| Formula | Symmetry | System | Functional | Distance from the Ca atom to its nearest neighbour, P (charge 0) [Å] | Displacement of the Ca atom from the lattice site (charge 0) [Å] | Distance from the Ca atom to its nearest neighbour, P (charge -1) [Å] | Displacement of the Ca atom from the lattice site (charge -1) [Å] |
|---|---|---|---|---|---|---|---|
| Ga3AlP4 | P-43m, #215 | calcium substitutional on gallium, ordered phase of the alloy | r2SCAN | 2.68 | 0.33 | 2.67 | 0.05 |